DFT results

[r²SCAN] amorphous InGaZnO4, In atom (bonded to 6 O; 2.56 Å from the defect) at interstitial H (charge -1; as a hydroxyl; nearest metals Zn at 2.4 Å, Zn at 2.5 Å, In at 2.6 Å, Zn at 3.0 Å and Ga at 3.4 Å) (remark: not checked against measurements; a learned potential made the glass; metals trap two of the electrons, and in HSE06 such forms are almost never as stable as charge +1; without the cell's charged background, about 0.2 eV higher per unit of positive charge; with the core hole its sign may differ): initial-state In 1s binding-energy shift (relative to its element's mean in the defect-free film) = -0.14 eV, initial-state In 1s binding-energy shift (relative to the same atom without the defect) = -0.51 eV
[r2SCAN+rVV10//rev-vdW-DF2] reaction MoOCl4(g) + 3 SiH4(g) → Mo(s) + 2 SiCl2(g) + SiH3OH(g) + 4 H2(g) (remark: this method missed its lab check, putting depositions too far uphill): electronic reaction energy = 0.18 eV, reaction free energy with each gas at 1 bar (200 °C) = -1.89 eV, reaction free energy with each gas at 1 bar (300 °C) = -2.30 eV, reaction free energy with each gas at 1 bar (400 °C) = -2.72 eV
[GGA-PBEsol] 8-formula-unit SrTiO3 perovskite supercell with 4 Ca substituted for Sr, one quasi-random cell, (111) film at 0% biaxial strain, space group P1, pseudocubic axes a ≤ b ≤ c, single domain at 0 K and fixed strain (remark: the same calculation in r2SCAN+rVV10 missed its lab check; the perovskite cell's tilts and polarity may come from its cation order; a very soft mode makes the permittivity uncertain normal to the film; the cell is polar, so this may be a frozen ferroelectric's response; omits the quantum motion that keeps real SrTiO3 non-polar): mean static permittivity = 200, static permittivity normal to the film = 173, static permittivity along a = 173, static permittivity along b = 384, static permittivity along c = 43.1
[r2SCAN+rVV10] polar o-phase of Hf0.5Zr0.5O2 (Pca2_1) with Si substituting 3.12% of the cations and 1.56% of the O sites left vacant without charge compensation, fully relaxed Zr16Hf15SiO63 supercell, one special quasi-random structure: effective coordination number of Si = 2.9, mean bond length of Si = 1.778 Å, effective coordination number of Hf = 6.7, mean bond length of Hf = 2.127 Å, effective coordination number of Zr = 6.7, mean bond length of Zr = 2.144 Å
[rev-vdW-DF2] reaction Ru(CH2CHCHCH2)(PhEt)* + O* → Ru(CH2CHCCH2)(PhEt)* + OH* on Ru(10-15), PhEt: ethylbenzene (remark: this method missed its lab check): activation barrier from the separately adsorbed reactants = 2.12 eV
[ωB97X-D3(BJ)] gaseous SiH2(NCO), name: dihydrido(isocyanato)silicon: Hirshfeld charge on the Si atom = 0.33 e, Hirshfeld charge on each H atom = -0.06 e, Hirshfeld charge on the isocyanato ligand = -0.21 e, Hirshfeld spin population on the Si atom = 0.77, Hirshfeld spin population on each H atom = 0.06, Hirshfeld spin population on the isocyanato ligand = 0.12
[rev-vdW-DF2] C2H2* dissociation to 2 CH* on Rh(111) pre-covered with 4.0 C atoms/nm², periodic surface cell of 1.01 square nanometres (remark: this method missed its lab check on clean surfaces' barriers; the barrier may be far too high, as the top wasn't joined to the reactant; any barrier to entering the layer is left out; no saddle, as the path falls straight to the products): energy of the proposed path's top relative to the gas-phase reactant = -1.80 eV
[r2SCAN with half a core hole] amorphous InGaZnO_x (In/Ga/Zn molar ratio 1/1/4), O atom (neighbours Zn at 1.87 Å (which has 4 O), Zn at 1.94 Å (5 O), Zn at 2.03 Å (6 O), Ga at 2.04 Å (5 O)), non-defective cell, melt-quench realization 3, spectrum broadened by 1 eV, photon energies calibrated using the experimental ZnO peak (remark: such values missed their lab check; a learned potential made the glass): onset of the O K-edge absorption (where the cross-section reaches 0.25 Mb) = 532.15 eV, centroid of the O K-edge absorption (over 528 to 548 eV) = 539.22 eV, peak energy of the O K-edge absorption (1st of 4 peaks) = 534.6 eV, peak energy of the O K-edge absorption (2nd of 4 peaks) = 537.7 eV, peak energy of the O K-edge absorption (3rd of 4 peaks) = 540.7 eV, peak energy of the O K-edge absorption (4th of 4 peaks) = 543.4 eV
[r2SCAN+rVV10] α-cristobalite SiO2(101) with 4.9 single silanols per nm², surface Si atom (bonded to 3 O, and to Si of the adsorbate; 1.7 Å below the adsorbate-free surface's top heavy atom) beside reacted SiF2 (turned into F2HOSi (with OH from the slab, on Si)), coverage 0.61 per nm² (remark: other products may be lower): shortest bond length Si-O = 1.62 Å, longest bond length Si-O = 1.63 Å, bond length Si-Si (to the adsorbate) = 2.34 Å
[r2SCAN+rVV10] β-Si3N4(0001) surface with 6.0 NH2/nm² and 6.0 NH/nm², reaction N-H* + SiH3(NMe2) → N-SiH3* + HNMe2 (first ligand exchange), computational cell spanning 1.50 nm^2: highest occupied level of the slab (after the step, with any gaseous product gone, relative to vacuum) = -4.54 eV, lowest unoccupied level of the slab (after the step, with any gaseous product gone, relative to vacuum) = -0.65 eV, change in the cell's outward dipole (after the step, with any gaseous product gone, from the surface before the step) = -0.25 e Å
[HSE06 on r2SCAN geometries] a-InZnO (In:Zn = 1:5), Zn atom (bonded to 4 O; 2.92 Å from the defect) at an O vacancy (charge 0; the missing O was bonded to 1 In and 3 Zn; nearest metals Zn at 1.7 Å, Zn at 1.8 Å, Zn at 2.1 Å, In at 2.2 Å and Zn at 2.9 Å) (remark: such values missed their lab check; a learned potential made the glass; it may ionize in a larger cell): quadrupole coupling C_Q of ⁶⁷Zn = 27.0 MHz
[PBEsol on r2SCAN geometries] W (space group Im-3m), Sn_W at the unstable stacking fault along the 1/2[11-1] slip path on (112) (remark: not checked against measurements): segregation energy (on the site nearest the fault plane, negative if bound) = -1.096 eV
[r²SCAN] Ti:Hf0.5Zr0.5O2 in the non-polar Pbcn phase, 6.25% Ti on cation sites, on a (001) polar-phase template at -1% epitaxial strain, in its own energetically favored orientation, one Hf15Zr15Ti2O64 quasirandom configuration (remark: not checked against measurements): shortest edge of the pseudocubic cell = 4.980 Å, middle edge of the pseudocubic cell = 5.212 Å, longest edge of the pseudocubic cell = 5.665 Å
[GGA-PBEsol] single Al adatom on clean GaN(10-10), adsorbed without reacting with the surface (remark: the same calculation in r2SCAN+rVV10 missed its lab check): binding energy against the free atom (positive if bound) = 2.95 eV
[transition-state theory on ωB97M-V//r2SCAN+rVV10] amorphous HfO2 surface with an OH density of 6.7 nm⁻², p-toluidine adsorbed, 1.19 nm² periodic slab model (remark: not checked against measurements; one patch of a glass that a learned potential made): Arrhenius activation energy of molecular desorption (250 °C) = 1.54 eV, log10 of the rate constant of molecular desorption in s⁻¹ (150 °C) = 0.5, log10 of the rate constant of molecular desorption in s⁻¹ (250 °C) = 4.0, log10 of the rate constant of molecular desorption in s⁻¹ (350 °C) = 6.3, log10 of the rate constant of molecular desorption in s⁻¹ (450 °C) = 8.0
[ωB97M-V/SMD//B3LYP-D4] attack of HF(aq) that breaks the Si–N bond of Si(OH)2F-NHSiH3 (a cluster representing silicon nitride), 1 M etchant, 3 more waters treated explicitly, associative channel (remark: this method missed its lab check): electronic energy of the product complex relative to the separated reactants = -110.7 kJ/mol
[DD-r2SCAN] wurtzite AlN (space group P63mc), Hf on Al's site, in its lowest form at each charge (remark: not checked against measurements): transition level above valence band (+1/0) = 5.45 eV, pressure coefficient of the transition level's height above the valence band (+1/0) = 10 meV/GPa, pressure coefficient of the transition level's depth below the conduction band (+1/0) = 34 meV/GPa
[BEEF-vdW on rev-vdW-DF2 geometries] bare TiN(100), ordered monolayer of the carboxylic acid C13H26O2 (R-COOH → RCOO* + ½ H2, R = dodecyl) (remark: not checked against measurements; a small difference, which magnifies errors): reaction energy per added molecule (on going from 3.20 to 3.74 per nm², negative if favourable) = -3.6 eV, reaction energy per added molecule (on going from 3.74 to 4.48 per nm², negative if favourable) = -3.0 eV
[optB88-vdW//r2SCAN+rVV10] a-WO3 with 4.1 OH/nm² (W native oxide model), reaction HfCp(NMe2)3 → Hf(C5H5)(NMe2)2* + NMe2* (HfCp(NMe2)3 = (cyclopentadienyl)tris(dimethylamido)hafnium), 1.46 nm² periodic slab model (remark: r2SCAN+rVV10 missed its lab check on barriers; one patch of a glass that a learned potential made): activation barrier (from the adsorbed state) = 0.17 eV, transition-state energy (relative to the separated reactants) = -1.67 eV
[PBE0-D3(BJ)//ωB97X-D3(BJ)] product complex of the gas-phase protolysis Cu(iPr-amd) + CH3OH → Cu(CH3O) + HiPr-amd, singlet; HiPr-amd: N,N'-diisopropylacetamidine, iPr-amd: N,N'-diisopropylacetamidinate (remark: not checked against measurements): enthalpy at 298 K relative to the separated reactants = -141.4 kJ/mol
[ωB97M-V//ωB97X-D3(BJ)] gas-phase dissociative ionization e⁻ + Sb(OMe) → Sb + OCH3⁺ (rearranged) + 2 e⁻ (remark: not checked against measurements): thermochemical threshold energy at 0 K = 9.64 eV
[r²SCAN] Y-substituted InGaZnO4 (R3m, 25% of the Zn sublattice, 3.1×10²¹ cm⁻³), crystal with Ga and Zn segregated by layer, superlattice of neutral dopant atoms, dopant-free r2SCAN cell parameters (remark: not checked against measurements): mean linear lattice strain if the cell were freed = 1.484 %, lattice strain along c if the cell were freed = 2.385 %, lattice strain perpendicular to c if the cell were freed = 1.033 %, linear lattice strain per dopant density = 4.84 Å³, calculated change in the band gap from the dopants' lattice strain alone = -0.195 eV
[HSE] diamond cubic Si (space group Fd-3m), Zn on Si's site next to interstitial Cu, charge +1, spin 1, about C3v symmetry, nucleus: Si with 3 Si at 2.35 Å, 1 Zn at 2.55 Å and 1 Cu at 2.58 Å, with the most spin, mean of 3 alike (remark: the ground state is unsure; probably depends on the cell's size): net spin on the atom (in its Voronoi cell) = 0.207 electrons, net s spin on the atom (in its PAW sphere) = 0.008 electrons, net p spin on the atom (in its PAW sphere) = 0.087 electrons, net d spin on the atom (in its PAW sphere) = 0.002 electrons
[PBEsol on rescaled r2SCAN geometries] Ir (space group Fm-3m), free-standing 0.77 nm thick (100) film, 4 atomic layers, with 6.7 H atoms/nm² adsorbed in an ordered layer on the top face: density of states at the Fermi level (per atom of the conductor) = 1.25 states/(eV atom)
[unimolecular rate theory on ωB97M(2)//PBE0-D3(BJ)] gaseous Hf(N(CH3)2)4, partial pressure 10 Pa in 100 Pa of N2 (remark: the same calculation in ωB97M-V missed its lab check on main-group rates): log10 of the total one-step unimolecular decomposition rate in s⁻¹ (100 °C) = -11.9, log10 of the total one-step unimolecular decomposition rate in s⁻¹ (200 °C) = -6.7, log10 of the total one-step unimolecular decomposition rate in s⁻¹ (300 °C) = -3.2, log10 of the total one-step unimolecular decomposition rate in s⁻¹ (400 °C) = -0.4, temperature at which the total one-step unimolecular decomposition rate reaches 0.01 s⁻¹ = 340 °C
[r²SCAN] a-InGaO (In:Ga = 2:1), O atom (bonded to 2 In and 1 Ga; 3.31 Å from the defect) at interstitial H (charge -1; as a hydroxyl; nearest metals Ga at 2.4 Å, In at 2.4 Å, Ga at 2.4 Å, In at 2.7 Å and Ga at 2.7 Å) (remark: not checked against measurements; a learned potential made the glass; the structure isn't a minimum in HSE06; metals trap two of the electrons, and in HSE06 such forms are almost never as stable as charge +1; without the cell's charged background, about 0.2 eV higher per unit of positive charge; with the core hole its sign may differ): initial-state O 1s binding-energy shift (relative to its element's mean in the defect-free film) = -0.32 eV, initial-state O 1s binding-energy shift (relative to the same atom without the defect) = 0.04 eV
[r²SCAN] Cu (space group Fm-3m), Al-S complex formed by replacing two Cu atoms with one Al and one S, 108-site supercell, pair separation 4.42 Å, lattice-site separation 4.37 Å, 2 common host neighbors (remark: this method missed its lab check on indium's pairs in Cu and Ag): binding energy (positive if they attract) = -0.012 eV
[HSE] N on O's site in a stack of monoclinic HfO2(010) between W(110) electrodes, interface 1, 1.5 Å from the electrode's outermost plane, site bonded to 1 Hf and 2 W, 9.4×10¹³ /cm² (remark: one site in one model; the defect moves or rebonds away from this site; includes a wider rearrangement of the stack; only its sign was checked against measurements): shift of the electron barrier (positive if the effective work function rises) = 0.07 eV
[r2SCAN+rVV10//rev-vdW-DF2] the reaction 2 PtF6(g) + SiH2I2(g) → Pt2Si(s) + 6 F2(g) + H2(g) + I2(g) (remark: this method missed its lab check, putting depositions too far uphill): electronic reaction energy = 15.27 eV, reaction free energy with each gas at 1 bar (200 °C) = 11.99 eV, reaction free energy with each gas at 1 bar (300 °C) = 11.36 eV, reaction free energy with each gas at 1 bar (400 °C) = 10.73 eV
[PBEsol with a finer k-mesh on r2SCAN+rVV10 geometries] ferroelectric orthorhombic (Pca2_1) ZrO2(111) sandwiched between short-circuited Ni(111) electrodes, 6 cation monolayers, single-domain state, abrupt contacts to face-centred cubic Ni strained onto the film, P defined relative to centrosymmetric cubic fluorite (remark: the same calculation in HSE06 missed its lab check): electron barrier (interface that the polarization points away from) = 1.30 eV, electron barrier (interface that the polarization points toward) = 1.34 eV, hole barrier (interface that the polarization points away from) = 2.52 eV, hole barrier (interface that the polarization points toward) = 2.47 eV
[GGA-PBEsol] rutile-structured TiO2 with 2 gallium substituted for titanium and 1 missing oxygen atom per 16 formula units, lowest-energy configuration found, relaxed at zero stress, space group Cm, ideal rutile axes a ≤ b, single domain, clamped, 0 K (remark: the same calculation in r2SCAN+rVV10 missed its lab check; functionals disagree on how polar it is; seems to include a switch that may be irreversible; the cell is polar, so this may be a frozen ferroelectric's response; undoped rutile TiO2 comes out much too soft): permittivity between fields of ±1 MV/cm (along c) = 289, polarization induced by 1 MV/cm (along c, in the stiffer sense) = 12.11 μC/cm², energy density stored at 1 MV/cm (along c, in the stiffer sense) = 5.24 J/cm³, polarization induced by 1 MV/cm (along c, in the softer sense) = 38.88 μC/cm², energy density stored at 1 MV/cm (along c, in the softer sense) = 8.41 J/cm³
[LAK + Boltzmann transport with a constant mean free path] RbHg2 (space group Imma), r2SCAN structure, axes a < b < c (remark: the same calculation in r2SCAN missed its lab check): apparent carrier density from the size of the mean Hall coefficient at 295 K = 1.55 ×10²² cm⁻³, Hall mobility at 295 K per nm of mean free path = 1.84 cm²/(V s)